Calculated properties

PBEsol on rescaled r2SCAN geometries run on Cu (space group Fm-3m), Rh-F pair (Rh on Cu's site and F on Cu's site), 108-site supercell (remark: not checked against measurements; only an order of magnitude, with no vibrational entropy) finished: log10 of the equilibrium pairing constant (the pairs' concentration over the product of the lone atoms', all per host atom, in dilute solution at 100 °C) = 0.5, log10 of the equilibrium pairing constant (the pairs' concentration over the product of the lone atoms', all per host atom, in dilute solution at 400 °C) = 0.4
RPBE on rescaled r2SCAN geometries run on Al (space group Fm-3m), Ti-F pair (Ti on Al's site and F off-centre on a vacant Al site), 108-site supercell (remark: not checked against measurements; may include binding to the vacancy beside F; the interaction reaches far, so further shells and periodic images may matter; may not be converged with the k-mesh; only an order of magnitude, with no vibrational entropy) finished: log10 of the equilibrium pairing constant (the pairs' concentration over the product of the lone atoms', all per host atom, in dilute solution at 100 °C) = 2.0, log10 of the equilibrium pairing constant (the pairs' concentration over the product of the lone atoms', all per host atom, in dilute solution at 400 °C) = 1.6